DFT results

| formula | system | theory | remark | result |
|---|---|---|---|---|
| metal-insulator-metal stack (amorphous Al2O3, TiN(001) electrodes, O excess of 5.2 atoms/nm²) | Ti on Al's site (2.2 Å into the amorphous Al2O3 from the electrode's outer plane; nearest its centre are Ti at 0.0 Å, O at 1.8 Å and O at 2.0 Å) in a stack | PBEsol on r2SCAN geometries | atoms' shifts narrowly missed their lab check; one small model of the interface; the stack has a lower, rebuilt form | initial-state Al 2p binding-energy shift caused by the defect (one atom 3.0 Å from the defect's centre, the higher in value of 2 sorts there) 0.25 eV; initial-state Ti 2p binding-energy shift caused by the defect (mean over 2 atoms 3.1 Å from the defect's centre, the lower in value of 2 sorts there) 0.00 eV; initial-state Ti 2p binding-energy shift caused by the defect (mean over 2 atoms 3.1 Å from the defect's centre, the higher in value of 2 sorts there) 0.06 eV; initial-state O 1s binding-energy shift caused by the defect (mean over 2 atoms 3.2 Å from the defect's centre) 0.17 eV; initial-state Al 2p binding-energy shift caused by the defect (one atom 3.3 Å from the defect's centre) 0.07 eV |
| a-Al2O3-coated a-SiO2 | O vacancy with added 2 F (charge 0; 0.2 Å into the amorphous Al2O3 from the interface; nearest its centre are F at 0.9 Å, Si at 1.6 Å and F at 1.7 Å) in a stack | PBEsol on HSE06 geometries | atoms' shifts narrowly missed their lab check; one small model of the interface | initial-state Al 2p binding-energy shift caused by the defect (one atom 2.9 Å from the defect's centre) -0.65 eV; initial-state O 1s binding-energy shift caused by the defect (one atom 3.0 Å from the defect's centre) 0.38 eV; initial-state O 1s binding-energy shift caused by the defect (one atom 3.2 Å from the defect's centre) 0.18 eV; initial-state O 1s binding-energy shift caused by the defect (one atom 3.4 Å from the defect's centre, the lower in value of 2 sorts there) -0.03 eV; initial-state O 1s binding-energy shift caused by the defect (one atom 3.4 Å from the defect's centre, the higher in value of 2 sorts there) 0.24 eV; initial-state Si 2p binding-energy shift caused by the defect (one atom 3.5 Å from the defect's centre) 0.08 eV |
| Al2O3 on In0.5Ga0.5As(001) (As-term.) | As dangling bond (backed by one Al, one Ga and one In) with added F (charge -2; 0.1 Å into the In0.5Ga0.5As from the interface; nearest its centre are Al at 1.4 Å, As at 1.7 Å and F at 1.7 Å) in a stack | PBEsol on HSE06 geometries | atoms' shifts narrowly missed their lab check; one small model of the interface; the alloy is an ordered stand-in; the passivant doesn't stay bonded at the defect; the defect has rebonded away from its first site | initial-state Al 2p binding-energy shift caused by the defect (one atom 4.1 Å from the defect's centre) -0.56 eV; initial-state In 3d binding-energy shift caused by the defect (one atom 4.1 Å from the defect's centre) -0.27 eV; initial-state As 3d binding-energy shift caused by the defect (one atom 4.2 Å from the defect's centre) -0.30 eV; initial-state Al 2p binding-energy shift caused by the defect (one atom 4.4 Å from the defect's centre) -0.35 eV; initial-state O 1s binding-energy shift caused by the defect (one atom 4.4 Å from the defect's centre) -0.29 eV; initial-state O 1s binding-energy shift caused by the defect (one atom 4.5 Å from the defect's centre) -0.54 eV |
| a-Al2O3-coated a-InGaZn4O7 | Zn on Al's site (charge -1; 0.2 Å into the amorphous InGaZn4O7 from the interface; nearest its centre are Zn at 0.0 Å, O at 1.9 Å and O at 1.9 Å) in a stack | PBEsol on HSE06 geometries | atoms' shifts narrowly missed their lab check; one small model of the interface | initial-state Al 2p binding-energy shift caused by the defect (one atom 2.9 Å from the defect's centre, the higher in value of 2 sorts there) -0.39 eV; initial-state O 1s binding-energy shift caused by the defect (one atom 3.1 Å from the defect's centre) -0.40 eV; initial-state Al 2p binding-energy shift caused by the defect (one atom 3.2 Å from the defect's centre) -0.59 eV; initial-state Zn 2p binding-energy shift caused by the defect (one atom 3.2 Å from the defect's centre, the lower in value of 2 sorts there) -0.35 eV; initial-state Zn 2p binding-energy shift caused by the defect (one atom 3.2 Å from the defect's centre, the higher in value of 2 sorts there) -0.22 eV; initial-state Zn 2p binding-energy shift caused by the defect (one atom 3.3 Å from the defect's centre) -0.37 eV |
| amorphous HfO2 between Ti3AlC(001) electrodes | Cl on O's site (1.9 Å into the amorphous HfO2 from the electrode's outer plane; nearest its centre are Cl at 0.0 Å, Al at 2.2 Å and Hf at 2.6 Å) in a stack | PBEsol on r2SCAN geometries | atoms' shifts narrowly missed their lab check; one small model of the interface; the stack's own moments are left out | initial-state Al 2p binding-energy shift caused by the defect (one atom 2.2 Å from the defect's centre) -0.11 eV; initial-state Hf 4f binding-energy shift caused by the defect (mean over 2 atoms 2.6 Å from the defect's centre) 0.23 eV; initial-state O 1s binding-energy shift caused by the defect (one atom 2.6 Å from the defect's centre) 0.00 eV; initial-state O 1s binding-energy shift caused by the defect (one atom 2.8 Å from the defect's centre) 0.20 eV; initial-state O 1s binding-energy shift caused by the defect (one atom 3.0 Å from the defect's centre, the lower in value of 2 sorts there) 0.01 eV; initial-state O 1s binding-energy shift caused by the defect (one atom 3.0 Å from the defect's centre, the higher in value of 2 sorts there) 0.08 eV |